Calculated properties

SiO2 (amorphous, low density), one CO molecule, at one cell's bottleneck, in a ring of 10 Si and 10 O atoms, centred 2.86 Å from the nearest atom of the undisturbed glass, closest contact O to O 2.92 Å, at the transition state; r2SCAN+rVV10 (remark: the glass is a bond-switching model); QTAIM charge of the molecule 0.00 e; molecular bond length d 1.135 angstrom; largest shift in position of a host atom 0.09 angstrom; E_strain (glass) 0.01 eV
BPSG (Si28B6P4O75 model, Si:B:P = 14:3:2), one HCl molecule, lowest-energy interstitial site of one cell, centre 3.07 Å from the nearest pristine host atom, shortest contact with the host H···O 1.88 Å, static configuration; r2SCAN+rVV10 (remark: the glass is a bond-switching model; for the intact gas, which may also react with the glass); QTAIM charge of the molecule 0.00 e; molecular bond length d 1.295 angstrom; largest shift in position of a host atom 0.10 angstrom; E_strain (glass) 0.05 eV